DFT results

## WTiCS (space group P-6m2)
PBEsol results
density of states within about 0.2 eV of the Fermi energy: 0.419 states/eV per atom

## Al$_2$LaBO$_6$ (space group R32)
PBE results
theoretical E$_{gap}$: 2.90 eV